DFT results

r2SCAN predicts that Sr3MgIr8 (R3m) has an electrons per atom (filled shells, Ir 5d) of 8.1 and a band centre from the Fermi level (filled shells, Ir 5d) of -2.63 eV.

r2SCAN predicts that PtCoMnNb (Pmmm) has a states at Fermi level with spin-orbit coupling of 0.59 per eV per atom and a cohesive energy with spin-orbit coupling of 5.17 eV/atom.

r2SCAN predicts that Y4Mg3Pd (P4/mmm) has a mean Bader basin volume (Y) of 21.6 Å³, a mean Bader basin volume (Mg) of 29.0 Å³ and a mean Bader basin volume (Pd) of 33.6 Å³.

When Os4CeAs12 (Im-3) is measured, the optical gap is 0.05 eV (filled skutterudite, optical). r2SCAN predicts that Os4CeAs12 (Im-3) has a computed band gap with spin-orbit coupling of 0.00 eV.

r2SCAN+rVV10 predicts that C22H34Cu2I2O4S4 (C2/m) has a volume of 10.0 Å³/atom.

r2SCAN+rVV10 predicts that K2YGaCl6 (R3) has an electrons per atom (filled shells, Cl 3p) of 5.5 and a band centre from the valence band top (filled shells, Cl 3p) of -2.40 eV.

r2SCAN shifted to the HSE06 gap with spin–orbit coupling gives TlKSeO4 (Cmcm) a refractive index at long wavelengths of 1.79, an electronic permittivity of 3.22, a refractive index at 589 nm of 1.83, a birefringence at long wavelengths of 0.044, a birefringence at 589 nm of 0.049 and a Abbe number of 28.

r2SCAN gives ScRuRhSi2 (I-4m2) a formation energy of -0.99 eV/atom.

r2SCAN gives Pd5Cu2Au (Immm) a plasma frequency of 4.37 eV, a rms Fermi velocity of 3.40 ×10⁵ m/s, a resistivity times mean free path of 10.2 ×10⁻¹⁶ Ω m², a lowest plasma frequency of 3.48 eV, a highest plasma frequency of 5.65 eV and a resistivity times mean free path along best axis of 6.53 ×10⁻¹⁶ Ω m².

r2SCAN+rVV10 predicts that antimony-121 Mössbauer spectra of Sn2AgSbTe4 (P2/m) has an isomer shift against InSb (Sb) of -5.52 mm/s, a quadrupole coupling (Sb) of 0.65 mm/s, a field gradient Vzz (Sb) of -1.48 ×10²¹ V/m² and a field gradient's asymmetry (Sb) of 0.20.

r2SCAN predicts that Pu2NiKS4 (Cmcm) has a plasma frequency of 1.14 eV, a rms Fermi velocity of 1.88 ×10⁵ m/s, a resistivity times mean free path of 73.4 ×10⁻¹⁶ Ω m², a lowest plasma frequency of 0.65 eV, a highest plasma frequency of 1.48 eV and a resistivity times mean free path along best axis of 44.3 ×10⁻¹⁶ Ω m².

r2SCAN gives Zn2Au2MgSc (P-3m1) an interband ε2 (3 eV) of 9.1 and an interband ε2 (5 eV) of 6.3.